With HSE06 on r²SCAN geometries, we obtain for an O atom (bonded to 1 In and 2 Ga; 3.39 Å from the defect) at an O vacancy (charge 0; the missing O was bonded to 2 In and 1 Ga; nearest metals Ga at 1.7 Å, In at 1.9 Å, In at 2.7 Å, In at 3.5 Å and In at 3.6 Å) in InGaZnO4 (amorphous) (remark: such values missed their lab check; a learned potential made the glass) an oxygen-17 quadrupolar coupling C_Q of 5.71 MHz.
Calculations on In4 Rh2 Sc5 [#55] (r2SCAN-optimized geometry with lattice parameters c < a < b) with PBEsol + Boltzmann transport with a constant mean free path (remark: the same calculation in r2SCAN missed its lab check; a component's sign depends on the scattering that is assumed; so anisotropic that a polycrystal's value can lie far from the mean) yield a 295 K ordinary Hall coeff. (low field, B along a, − for electrons, + for holes) of -0.801 ×10⁻¹⁰ m³/C, an ordinary Hall coefficient R0 at 295 K in a weak field parallel to b (negative for electron-like carriers) of 1.10 ×10⁻¹⁰ m³/C, an initial slope dρ_H/dB of the ordinary Hall resistivity at 295 K for B ∥ c (negative if electron-like) of -5.68 ×10⁻¹⁰ m³/C and a 295 K ordinary Hall coeff. (low field, avg. over directions, − for electrons, + for holes) of -1.79 ×10⁻¹⁰ m³/C.
With PW6B95-D3(BJ)//ωB97X-D3(BJ), we obtain for the product complex of the gas-phase reaction Si(CH3)2(N(CH3)2)2 + Si(O)(OSiH3)3 → Si(CH2)(CH3)(N(CH3)2)2 + Si(OH)(OSiH3)3 (doublet; second reactant: a molecular model of a non-bridging oxygen, which is an Si-O radical; surface modeled: silica) (remark: not checked against measurements) an enthalpy minus the summed enthalpies of the isolated reactants, all at 298 K of -130.1 kJ/mol.
With rev-vdW-DF2, we obtain for tBuNH2 adsorbed on Ru(0001), with a quarter layer of O in hcp hollows (2×2) (adsorbed without dissociation, 0.99/nm²) a shortest bond length between an N atom of the adsorbate and an Ru atom of the surface of 2.26 angstrom.